Calculated properties

gaseous SnCl2Br2, name: dibromodichlorotin / binary-encounter-Bethe (BEB) theory on G0W0 levels//ωB97X-D3(BJ) (remark: not checked against measurements) / total ionization cross section at an incident electron energy of 12 eV 0.200 Å² / total ionization cross section at an incident electron energy of 15 eV 2.91 Å² / total ionization cross section at an incident electron energy of 20 eV 7.70 Å² / total ionization cross section at an incident electron energy of 30 eV 13.6 Å² / total ionization cross section at an incident electron energy of 50 eV 17.8 Å² / total ionization cross section at an incident electron energy of 70 eV 18.1 Å²
a-SiO2, surface OH number density = 4.1 per nm², etch step (*O)3Si(OH) + HF(g) + HF(g) → (*O)2SiF(OH) + *OH + HF(g) (HF breaking the Si-O back bond, with a second HF as the proton's relay), starting geometry around one Si atom: Si-O bonds of 1.59, 1.61, 1.64 and 1.65 Å, in a cell of 1.45 nm² / r2SCAN+rVV10 (remark: one patch of a glass that a learned potential made; one site of one small amorphous model; the surface is metastable, as it has a lower form) / zero-point correction to the co-adsorption energy of both molecules before reaction 0.17 eV
(001)-oriented polar orthorhombic Hf0.5Zr0.5O2 (space group Pca2_1) between short-circuited oxygen-terminated RuO2(100) electrodes, 8 cation planes thick, ordered alloy, rutile RuO2 strained to fit the film, abrupt single-domain model, polarization counted from cubic fluorite, with 1/2 O removed and 1/2 F added for each outermost cation at its top interface, polarized away from the top interface, at the interface that the polarization points toward / r2SCAN+rVV10 (remark: not checked against measurements; the film reconstructed here) / number of contacts per unit area between film Hf and electrode O atoms 5.0 per nm² / d_min(Hf_film–O_electrode) 2.03 Å / mean contact distance between the film's hafnium and the electrode's oxygen atoms 2.10 Å / number of contacts per unit area between film Hf and electrode Ru atoms 7.6 per nm² / d_min(Hf_film–Ru_electrode) 2.67 Å / mean contact distance between the film's hafnium and the electrode's ruthenium atoms 3.32 Å
bare Cu(100), O atom (bonded to O, and to 2 Cu of the surface; one of 2 alike) of intact adsorbed O2, coverage 0.99 per nm² / r2SCAN ΔSCF on r2SCAN+rVV10 geometries / BE(O 1s) relative to the Fermi edge with single-line experimental calibration 530.43 eV